1. orthorhombic MgCd2CuO4 (Cmmm): r²SCAN electron effective mass m* 2.62 mₑ
2. (1 0 0) tetragonal RuSn2 surface (I4/mcm), 15.9 Å slab: MS-B86bl density of states N(E) averaged over approximately EF ± 0.2 eV 0.707 states/eV per atom
3. Yb2AgAuIn4 (Amm2): r²SCAN cell volume per atom 23.3 Å3/atom
4. (11-20) rhombohedral chromium gallium carbide surface (R3m), 5.6 Å slab: GGA-PBEsol magnetic moment per atom 0.52 μB per atom
5. (1 0 0) orthorhombic Pd4Sn surface (Fdd2), 7.2 Å slab: HSE calculated band-gap energy 0.00 eV
6. (1 0 0) tetragonal MoCr4 surface (I4/m), 16.1 Å slab: r²SCAN density of states N(E) averaged over approximately EF ± 0.2 eV 0.789 states/eV per atom
7. monoclinic Ga3Al4As7 (Cm), neutral arsenic vacancy (V_As) (site 6 of 7), supercell of 28 atoms: r2SCAN+D3(BJ)-ATM (remark: doubtful: the moment doesn't fit the electron count, so bands are partly filled on this k-mesh) net spin magnetic moment per cell 0.554 Bohr magnetons, largest on-site spin moment 0.090 Bohr magnetons
8. rhombohedral Fe4CoGe2 (R-3m), neutral germanium vacancy (V_Ge), supercell of 28 atoms: r2SCAN+rVV10 density of states N(E) averaged over approximately EF ± 0.4 eV 0.671 states/eV per atom, spin polarization P close to the Fermi level -44.29 %, largest on-site spin moment 2.885 Bohr magnetons
9. tetragonal Sn4SbAs2 (I-42m): GGA-PBEsol bulk modulus K 40 GPa
10. orthorhombic Ni4TiSi3 (Cmm2): DFT-LDA (remark: doubtful: it includes the strain energy of another functional's geometry) formation enthalpy -0.51 eV atom⁻¹
11. rhombohedral LaIr2PdAl4 (R-3m): PET-OMAD-S (machine-learned potential) (remark: without LO-TO splitting) highest phonon wavenumber at q = 0 (without LO–TO splitting) 335 cm-1
12. tetragonal Ca2MgAg3Al4 (P-4m2), neutral aluminum-on-calcium antisite (Al_Ca), supercell of 30 atoms: GGA-PBEsol density of states N(E) averaged over approximately EF ± 0.4 eV 0.442 states/eV per atom
13. (1 0 0) monoclinic Ti2Te surface (C2/m), 14.1 Å slab: r²SCAN density of states N(E) averaged over approximately EF ± 0.2 eV 0.891 states/eV per atom
14. tetragonal NbPt8 (I4/mmm): AM05 density of states N(E) averaged over approximately EF ± 0.4 eV 0.823 states/eV per atom
15. orthorhombic Sr2Cu3S5 (Immm): r²SCAN calculated band-gap energy 0.00 eV
16. rhombohedral Al7P2AsSb4 (R3m), germanium-for-antimony substitution (Ge_Sb) (site 1 of 4), 1 in every 16 substituted: HSE calculated highest occupied to lowest unoccupied eigenvalue gap 0.000 eV
17. monoclinic SrSe2 (C2/c), neutral strontium vacancy (V_Sr), 24-atom supercell, Se-rich conditions: GGA-PBEsol E_f 1.77 eV
18. Ruddlesden-Popper Sr3Fe2O6, manganese-for-iron substitution (Mn_Fe), 1 in every 8 substituted: vdW-DF2 (remark: not the ground state) density of states N(E) averaged over approximately EF ± 0.4 eV 0.480 states/eV per atom, spin polarization P close to the Fermi level -56.28 %, net spin magnetic moment per cell 32.96 Bohr magnetons, largest on-site spin moment 3.441 Bohr magnetons
19. monoclinic ZrReS4 (C2/m): DFT-LDA (remark: doubtful: it includes the strain energy of another functional's geometry) formation enthalpy -1.15 eV atom⁻¹
20. PtNiCu3 (Imm2), (110) surface, 6.3 Å film: r²SCAN density of states N(E) averaged over approximately EF ± 0.2 eV 0.781 states/eV per atom
21. β-beryllia, platinum-for-beryllium substitution (Pt_Be), 3.12% Pt-doped: HSE calculated widest band gap in the vicinity of the Fermi level 2.562 eV, calculated highest occupied to lowest unoccupied eigenvalue gap 2.383 eV, net spin magnetic moment per cell 2 Bohr magnetons, largest on-site spin moment 1.122 Bohr magnetons [measured: undoped BeO (P63mc): band gap = 10.59 eV (ground-state structure, not zinc-blende; at Γ)]
22. orthorhombic CaMg3O4 (Pmmm), neutral oxygen vacancy (V_O) (site 3 of 3), pure-element reservoirs, 32-atom supercell: BEEF-vdW E_f 6.74 eV
23. tetragonal Ba4AgZn (P4/mmm), palladium-for-silver substitution (Pd_Ag), 11.1% Pd-doped: r²SCAN density of states N(E) averaged over approximately EF ± 0.4 eV 0.983 states/eV per atom
24. ZrTaW2C4 (P21/m), (010) surface, 7.8 Å film: HSE density of states N(E) averaged over approximately EF ± 0.2 eV 0.280 states/eV per atom
25. tetragonal SrLa3Zn2 (P4/mmm): GGA-PBEsol formation enthalpy -0.13 eV atom⁻¹
26. (1 0 0) tetragonal CdHg2S3 surface (I-4m2), 6.2 Å slab: HSE surface energy σ 0.30 J/m2
27. Ag2TiTe3 (Cmc21): SevenNet-0 (machine-learned potential) cell volume per atom 32.6 Å3/atom
28. Sc5Sb3S (P-31m), P substituting for S, 1 in 6: r2SCAN+SOC density of states N(E) averaged over approximately EF ± 0.4 eV 0.683 states/eV per atom
29. monoclinic CuSnS3 (P21/m): HSE calculated band-gap energy 0.00 eV
30. rhombohedral SrNiAl2 (R3m): HSE calculated band-gap energy 0.00 eV
31. tetragonal PtAu4Ag4 (I4/mmm): PET-OMAD-S (machine-learned potential) cell volume per atom 16.5 Å3/atom
32. Mg2Ga (R32), (10-10) surface, 6.2 Å film: r²SCAN density of states N(E) averaged over approximately EF ± 0.2 eV 0.398 states/eV per atom